We ran r²SCAN on tetragonal LaRh2Zn2B (P4/mmm) and found that its colour CIELAB (L*) is 75, its colour CIELAB (a*) is 1, its colour CIELAB (b*) is 1 and its colour CIELAB (C*) is 1. When monoclinic Na2RaSi2O6 (P21) is calculated with r²SCAN, the nearest neighbours (Si–O) is 1.60 Å, the nearest neighbours (Na–O) is 2.27 Å and the nearest neighbours (Ra–O) is 2.76 Å.